{"formula": "gas-phase dissociation SiMe3I → SiMe3 + I", "xc": "r2SCAN-D4//ωB97X-D3(BJ)", "remark": "not checked against measurements", "D_0 [eV]": 3.42}
{"formula": "gas-phase dissociative ionization e⁻ + nPrSH → CH3CH2CHSH + H⁺ + 2 e⁻", "case": "parent molecule: 1-propanethiol", "xc": "r2SCAN-D4//ωB97X-D3(BJ)", "remark": "not checked against measurements", "thermodynamic threshold energy at 0 K [eV]": 17.33}
{"formula": "Rh(100) with one top-layer Rh atom replaced by Mg", "xc": "rev-vdW-DF2", "remark": "this method missed its lab check on pure metals", "energy to replace one rhodium atom with magnesium using the elemental solids as reservoirs [eV]": -1.61, "energy of segregation from the corresponding site 3.7 Å deep to this site (negative if favorable) [eV]": -0.98}
{"formula": "the aqueous cleavage of the In-As bond of In(OH)2(H2O)-AsH2 (a cluster model of InAs) by HCl", "case": "3 further explicit waters, etchant at 1 mol/L, its parts already together, a path on which the metal first binds the new group", "xc": "LC-ωPBE-D3(BJ)/SMD//B3LYP-D4", "remark": "this method missed its lab check; includes the metal's uptake of water; the metal may hold too few waters", "Gibbs energy change ΔG for forming the prereaction complex from the separated reactants at 25 °C [kJ/mol]": -50.0, "G(TS1) − G(separated reactants) for In–Cl formation at 25 °C [kJ/mol]": -30.4, "ΔG(INT1) at 25 °C relative to separated reactants (scissile bond intact, incoming non-water ligand coordinated to the metal) [kJ/mol]": -76.0, "relative free energy of the second transition structure (H transfer) at 25 °C, with the sum of the isolated reactants set to zero [kJ/mol]": 10.3, "relative Gibbs energy ΔG of INT2 (bond uncleaved, incoming non-water group bound to the metal, 25 °C, separated reactants as zero) [kJ/mol]": -36.3, "Gibbs free energy of TS3 (In-As bond cleavage) relative to the separated reactants at 25 °C [kJ/mol]": -19.2}
{"formula": "gas-phase fragmentation of precursor ion BF(NH2)⁺ to product ion BF⁺ and neutral NH2", "xc": "ωB97M-V//ωB97X-D3(BJ)", "remark": "not checked against measurements", "energy of dissociation at 0 K [eV]": 7.31}
{"formula": "the reaction Mo(acac)* + O* → Mo* + CH3C(O)2CHC(CH3)O* on Mo(321)", "case": "acac: acetylacetonate", "xc": "rev-vdW-DF2", "remark": "the barrier may be too low, as DFT didn't follow the whole path", "length of the breaking Mo-O bond in the transition state [angstrom]": 2.71, "d(C–O) at the transition state for the incipient bond [angstrom]": 1.57, "absolute value of the transition-state imaginary frequency, frozen slab [cm⁻¹]": 123, "q_Bader(ads) at the TS [e]": -1.95, "zero-point energy correction to the forward activation energy [eV]": 0.02}
{"formula": "hydrolysis of the Si–N bond in the silicon nitride cluster model Si(NHSiH3)2F-NHSiH3 by water in aqueous solution", "case": "3 further explicit waters, in pure water, associative path", "xc": "ωB97M-V/SMD//B3LYP-D4", "remark": "this method missed its lab check", "product complex (PC) electronic energy relative to infinitely separated reactants [kJ/mol]": -83.2}
{"formula": "Si(100)-(2×1), with one OH and one H on each dimer, and every OH on the same side of the row", "case": "(dimethylamino)trimethylsilane adsorbed, 1.18 nm² cell", "xc": "ωB97M-V//r2SCAN+rVV10", "remark": "not checked against measurements", "non-dissociative adsorption energy (negative if bound) [eV]": -0.78}
{"formula": "wurtzite Al0.67Sc0.33N with Lu on 12.5% of the cation sites", "case": "stress-free, one quasi-random Al26Sc16Lu6N48 cell, lowest unconstrained path found for polarization reversal in 48 formula units", "xc": "HSE06 on r2SCAN+rVV10 geometries", "calculated bandgap (at the transition state) [eV]": 2.9}
{"formula": "methylated amorphous SiO2 (a model of SiOCH), with 2.8 Si-CH3 and 1.4 OH per nm²", "case": "reaction O-H* + BuCHCH2 → O-(BuCHCH2·H)* (BuCHCH2 = 1-hexene), 1.45 nm² cell", "xc": "HSE06-D3(BJ)//r2SCAN+rVV10", "remark": "r2SCAN+rVV10 missed its lab check on barriers; one patch of a glass that a learned potential made; the slab may have a lower form", "activation energy Ea referenced to the adsorbed state [eV]": 2.00, "energy of the transition state with respect to the separated reactants [eV]": 1.24}
{"formula": "P4mm BaTiO3(001) slab between two NiO2-terminated LaNiO3(001) electrodes held at the same potential", "case": "17 cation planes thick, ending in BaO, cubic perovskite LaNiO3 strained to fit the film, abrupt single-domain model", "xc": "RPBE on r2SCAN+rVV10 geometries", "remark": "the same calculation in r2SCAN+rVV10 missed its lab check; sensitive to spin; a band edge is near the Fermi level in r2SCAN+rVV10, so carriers may spill into the film; includes any change in the interface's bonding", "n-type Schottky barrier for P away from the electrode relative to P toward it [eV]": 0.57}
{"formula": "tetragonal Hf0.5Zr0.5O2:Y,Ta (P42/nmc, 6.25% Y and 6.25% Ta relative to all cations)", "case": "clamped to the polar phase's (001) plane at 0% biaxial strain, in its own lowest orientation, one quasi-random Hf14Zr14Y2Ta2O64 cell", "xc": "DFT (r2SCAN)", "remark": "the same calculation in r2SCAN+rVV10 missed its lab check; the tetragonal cell is distorted, and is tetragonal only on average; linear only in small fields", "orientationally averaged static dielectric constant, clamped cell": 51.5, "static permittivity normal to the film at fixed strain, with its fourfold axis in the film's plane": 70.6, "smallest principal component of the clamped static dielectric tensor": 19.4, "intermediate principal low-frequency dielectric constant at constant strain, ionic plus electronic": 63.3, "highest principal static k value at fixed strain": 71.8}
{"formula": "wurtzite-structure AlN containing 4.17 at.% lithium and 4.17 at.% tantalum relative to total cations", "case": "stress-free, one quasi-random Al44Li2Ta2N48 cell, single domain", "xc": "DFT (r2SCAN)", "remark": "the same calculation in r2SCAN+rVV10 missed its lab check", "piezoelectric coefficient d33 [pm/V]": 6.9, "piezoelectric coefficient d31 [pm/V]": -2.6, "piezoelectric coefficient d15 [pm/V]": -2.4, "effective d33,f of a film clamped by its substrate, along c [pm/V]": 5.17}
{"formula": "the gas-phase reaction TiCl3(NEt2) → TiCl3(NHEt) + C2H4", "xc": "CCSD(T)//PBE0-D3(BJ)", "remark": "not checked against measurements", "enthalpy change of the reaction at 298 K [kJ/mol]": 89.1}
{"formula": "the reaction CH3CH2CH2CH2* → CH3CH2CH2CH* + H* on Si-terminated C49-TiSi2(021) (axes a < c < b)", "xc": "rev-vdW-DF2", "length of the breaking C-H bond in the transition state [angstrom]": 1.85, "absolute value of the transition-state imaginary frequency, frozen slab [cm⁻¹]": 232, "q_Bader(ads) at the TS [e]": -1.32, "zero-point energy correction to the forward activation energy [eV]": -0.17}
{"formula": "loss of H⁺ from gas-phase SiH(SH)⁺ leaving neutral Si(SH)", "xc": "ωB97M-V//ωB97X-D3(BJ)", "remark": "not checked against measurements", "energy of dissociation at 0 K [eV]": 7.86}
{"formula": "a free-standing (10-10) film of 6 cation layers cut from wurtzite (P63mc) ZnO", "case": "2×1 cell, with 3 H2O taken up on each face per 34 Å² cell", "xc": "r2SCAN+rVV10", "remark": "not checked against measurements", "cation layer 1–2 spacing (surface layer = 1, avg. of both sides) [angstrom]": 2.806, "cation layer 2–3 spacing (surface layer = 1, avg. of both sides) [angstrom]": 2.799, "cation layer 3–4 spacing (surface layer = 1, avg. of both sides) [angstrom]": 2.799}
{"formula": "Al,Ti-codoped polar orthorhombic (Pca2_1) HfO2 with Al on 12.5% and Ti on 6.25% of the cation sites and compensating vacancies on 3.12% of the O sites", "case": "stress-free, one quasi-random Hf26Al4Ti2O62 cell", "xc": "DFT (LDA)", "orientationally averaged static dielectric constant, clamped cell": 27.1, "long-axis (a) static dielectric constant, strain-clamped": 19.6, "strain-clamped static dielectric constant εbb": 25.9, "clamped static relative permittivity along the polar axis c": 35.7}
{"formula": "gas-phase reaction Mo(iPrCp)2H2 → Mo(iPrCp)H2 + iPrCp", "xc": "ωB97M-V//PBE0-D3(BJ)", "remark": "not checked against measurements; unsure, as CCSD(T) disagrees; a ground state's spin is unsure", "BDE_298 [kJ/mol]": 483.8, "reaction Gibbs energy, ΔrG, at T = 298 K and p = 1 bar [kJ/mol]": 404, "reaction Gibbs energy, ΔrG, at T = 500 K and p = 1 bar [kJ/mol]": 349, "reaction Gibbs energy, ΔrG, at T = 700 K and p = 1 bar [kJ/mol]": 293}
{"formula": "single Al adatom at a square-microfacet (A-type) step on the Cu(111) surface", "xc": "transition-state theory on RPBE with r2SCAN+rVV10's prefactor", "remark": "the same calculation in r2SCAN+rVV10 missed its lab check on barriers; the prefactor is assumed, and may be tenfold off; only a scale, as the barrier is under 3 kT", "exchange rate per path for step descent at 100 °C [s⁻¹]": 1.5e+11, "exchange rate per path for step descent at 250 °C [s⁻¹]": 3.5e+11, "exchange rate per path for step descent at 400 °C [s⁻¹]": 5.5e+11}
{"formula": "gas-phase electron-impact dissociative ionization e + IrO2Br → IrOBr⁺ + O + 2e", "xc": "PBE0-D3(BJ)//ωB97X-D3(BJ)", "remark": "not checked against measurements", "thermodynamic threshold energy at 0 K [eV]": 14.58}
{"formula": "β-Ga2O3", "case": "diffusion of interstitial nickel, path: the lowest for long-range travel along one line, charge +1", "xc": "DFT (PBEsol)", "remark": "not checked against measurements", "E_mig [eV]": 0.08}
{"formula": "zinc-blende GaP", "sg": "F-43m", "case": "As on P's site, neutral, 1e20 defects/cm³", "xc": "PBEsol (partly with r2SCAN force constants) + T-matrix and Boltzmann transport", "remark": "the same calculation in r2SCAN missed its lab check", "average defect scattering rate of 0.5 THz phonons from the force-constant difference alone [ns⁻¹]": 0.00018, "average defect scattering rate of 1 THz phonons from the force-constant difference alone [ns⁻¹]": 0.0034, "average defect scattering rate of 1.5 THz phonons from the force-constant difference alone [ns⁻¹]": 0.028, "average defect scattering rate of 2 THz phonons from the force-constant difference alone [ns⁻¹]": 0.21, "average defect scattering rate of 3 THz phonons from the force-constant difference alone [ns⁻¹]": 6.2}
{"formula": "amorphous In-Zn-O with In:Zn = 1:1", "case": "O atom (bonded to 3 In; 2.10 Å from the defect) at an O vacancy (charge +2; the missing O was bonded to 3 In and 1 Zn; nearest metals In at 2.1 Å, Zn at 2.5 Å, In at 2.6 Å, In at 2.6 Å and In at 3.5 Å)", "xc": "DFT (r2SCAN)", "remark": "such values missed their lab check; a learned potential made the glass; includes a lasting rearrangement of the glass", "nuclear quadrupole coupling constant C_Q of ¹⁷O [MHz]": 4.76, "quadrupole asymmetry parameter η": 0.48}
{"formula": "polar orthorhombic (Pca21) ZrO2 with Al on 6.25% of the cation sites and compensating vacancies on 1.56% of the O sites", "case": "clamped to the polar phase's (111) plane at +1% biaxial strain, in its own lowest orientation, one quasi-random Zr30Al2O63 cell", "xc": "DFT (PBEsol)", "remark": "not checked against measurements", "energy relative to the polar orthorhombic Pca2_1 film [meV per formula unit]": 0.0}
{"formula": "interstitial H near the interface of amorphous Hf0.5Zr0.5O2 on amorphous SiO2", "case": "4.5 Å into the amorphous Hf0.5Zr0.5O2 from interface 1, bonded to 1 O at charge +2, bonded to 1 Hf + 1 Zr at charge -2", "xc": "hybrid DFT (HSE06)", "remark": "one site in one model", "net spin polarization N↑ − N↓ in charge state -2 [μ_B]": 1, "closest-neighbor bond length of the H atom, to Zr, charge state -2 [angstrom]": 1.942, "atomic charge of H in the intrinsic atomic orbital basis, charge state -2 [e]": -0.30, "peak single-atom spin from Hirshfeld population analysis, on Zr, in the -2 charge state [μ_B]": 0.64}
{"formula": "CH3OH* → CH3* + OH* on Si-terminated RhSi(011) (MnP type, lattice parameters b < a < c)", "xc": "harmonic transition-state theory on RPBE//rev-vdW-DF2", "remark": "a structure isn't fully relaxed", "log10(kf/s⁻¹) at 200 °C": 2.2, "log10(kf/s⁻¹) at 300 °C": 4.1, "log10(kf/s⁻¹) at 400 °C": 5.5, "log10 of the site-normalized backward rate constant in s⁻¹ at unit coverages, 300 °C": -12.7, "log10 of the reactive sticking probability at 300 °C": -9.8}
{"formula": "an O vacancy in amorphous In-Ga-Zn oxide (In:Ga:Zn = 3:2:1)", "case": "174-atom sample no. 2, Fermi level at the conduction band minimum, against ½O2", "xc": "HISS", "remark": "a learned potential made the glass; not checked against measurements; the highest saddle's energy is only estimated; corrected for the glass's own relaxation", "sum of the lowest formation energy and the long-range migration barrier, charge +2 [eV]": 4.10}
{"formula": "CH2NC(CH2)N adsorbed on Si-terminated NiSi2(111)", "xc": "optB88-vdW//rev-vdW-DF2", "remark": "the same calculation in rev-vdW-DF2 missed its lab check", "formation energy referenced to gas-phase CH4, NH3 and H2 [eV]": 3.93}
{"formula": "the aqueous conversion of [Cu(CO3)(H2O)4] (distorted octahedral, doublet, ligand bound by 2 O) to [Cu(CO3)(H2O)2] (square planar, doublet, ligand bound by 2 O)", "case": "balanced by liquid water; ligand, in any protonation state: carbonate", "xc": "r2SCAN-D4/SMD//B3LYP-D4 with no outer waters", "remark": "not checked against measurements", "Gibbs energy change under standard-state conditions at 25 °C [kJ/mol]": 1.0}
{"formula": "gas-phase dissociation CoCp(CO)(N2) → CoCp(N2) + CO", "xc": "PBE0-D3(BJ)//ωB97X-D3(BJ)", "remark": "not checked against measurements; a ground state's spin is unsure", "D_0 [eV]": 1.17}
{"formula": "gaseous InH2(NEt2)⁻", "case": "doublet, anion of: (diethylamido)dihydridoindium", "xc": "ωB97X-D3(BJ)", "Hirshfeld charge on In [e]": -0.03, "Hirshfeld net atomic charge of each hydrogen atom bonded only to the central indium atom [e]": -0.22, "diethylamido (NEt2) Hirshfeld group charge [e]": -0.53, "Hirshfeld spin on In": 0.73, "Hirshfeld spin population ρ_spin of each single-atom H substituent on the central In": 0.07, "spin population on the NEt₂ group from Hirshfeld partitioning": 0.14}